Calculated properties

CsO₄RbW (I4̄) by PBEsol (remark: without LO-TO splitting) → highest phonon wavenumber at q = 0 (without LO–TO splitting) 916 cm^-1
Ag₂HfO₆Te (Fm3̄m) by PET-OMat-S+D3(BJ) (machine-learned potential) (remark: without LO-TO splitting) → highest phonon wavenumber at q = 0 (without LO–TO splitting) 873 cm^-1
InIrY (C2/m) by PET-OMat-S (machine-learned potential) (remark: doubtful: it relaxed to a cell whose proportions differ from the given one's by over 8%; without LO-TO splitting) → highest phonon wavenumber at q = 0 (without LO–TO splitting) 177 cm^-1
MoS₃SeW, sheet, ε_yy = +2%, other strain components zero, y in-plane and ⊥ shortest lattice vector by PBEsol (remark: without LO-TO splitting) → highest phonon wavenumber at q = 0 (without LO–TO splitting) 439 cm^-1
Al₂CoSn (Cmcm) by PBEsol (remark: without LO-TO splitting) → highest phonon wavenumber at q = 0 (without LO–TO splitting) 335 cm^-1
AsBiCd₂Rb₂ (P4mm) by PET-MAD-S 1.6 (machine-learned potential) (remark: without LO-TO splitting) → highest phonon wavenumber at q = 0 (without LO–TO splitting) 151 cm^-1
AsNi₅V (P4/mmm) by LDA (remark: without LO-TO splitting) → highest phonon wavenumber at q = 0 (without LO–TO splitting) 310 cm^-1
CrIr₄V₃Zr₈ (Pm3̄m) by PET-OMat-S (machine-learned potential) (remark: without LO-TO splitting) → highest phonon wavenumber at q = 0 (without LO–TO splitting) 216 cm^-1
TiMnFeGa (P-43m) by PBEsol (remark: without LO-TO splitting) → highest phonon wavenumber at q = 0 (without LO–TO splitting) 309 cm^-1
AlGaN₅ScY₂ (Cm) by PET-OMat-S (machine-learned potential) (remark: without LO-TO splitting) → highest phonon wavenumber at q = 0 (without LO–TO splitting) 662 cm^-1
Ga₃O₁₂Sc₃W (R3) by CHGNet 0.3.0+D3(BJ) (machine-learned potential) (remark: without LO-TO splitting) → highest phonon wavenumber at q = 0 (without LO–TO splitting) 824 cm^-1
CuMg₂MnPt₂Ti₂ (P4̄m2) by PBEsol (remark: without LO-TO splitting) → highest phonon wavenumber at q = 0 (without LO–TO splitting) 350 cm^-1
Pb₃Pd₂Zr (Fmm2) by HSE06 (remark: without LO-TO splitting) → highest phonon wavenumber at q = 0 (without LO–TO splitting) 158 cm^-1
AgO₃S (P2₁/m) by SevenNet-0 (machine-learned potential) (remark: doubtful: it relaxed to a cell whose proportions differ from the given one's by over 8%; without LO-TO splitting) → highest phonon wavenumber at q = 0 (without LO–TO splitting) 1072 cm^-1
CrTa₈ (I4/mmm) by PET-OMat-S (machine-learned potential) (remark: without LO-TO splitting) → highest phonon wavenumber at q = 0 (without LO–TO splitting) 188 cm^-1
C₆H₄Br₂O₂Se (Pc) by rVV10 (remark: without LO-TO splitting) → highest phonon wavenumber at q = 0 (without LO–TO splitting) 3053 cm^-1
Ag₅Sc₄Zr (P4/mmm) by PET-OMAD-S (machine-learned potential) (remark: without LO-TO splitting) → highest phonon wavenumber at q = 0 (without LO–TO splitting) 212 cm^-1
Zr5Cd2C3 (R-3m) by PBEsol (remark: without LO-TO splitting) → highest phonon wavenumber at q = 0 (without LO–TO splitting) 592 cm^-1
Co₃Fe₂NiPt₂ (Pmm2) by EAM (force field) (remark: without LO-TO splitting) → highest phonon wavenumber at q = 0 (without LO–TO splitting) 331 cm^-1
AgAu₄Sn (Cmmm) by PET-MAD-S 1.6 (machine-learned potential) (remark: without LO-TO splitting) → highest phonon wavenumber at q = 0 (without LO–TO splitting) 132 cm^-1
PbCd4Se5 (I-4) by PBEsol (remark: without LO-TO splitting) → highest phonon wavenumber at q = 0 (without LO–TO splitting) 185 cm^-1
AlRu₃SbY (P6̄m2) by PET-OMat-S (machine-learned potential) (remark: without LO-TO splitting) → highest phonon wavenumber at q = 0 (without LO–TO splitting) 399 cm^-1
NbP₂Si₂Ta (Pm) by r²SCAN (remark: without LO-TO splitting) → highest phonon wavenumber at q = 0 (without LO–TO splitting) 396 cm^-1
GaRhZr (Pnma) by HSE06 (remark: without LO-TO splitting) → highest phonon wavenumber at q = 0 (without LO–TO splitting) 276 cm^-1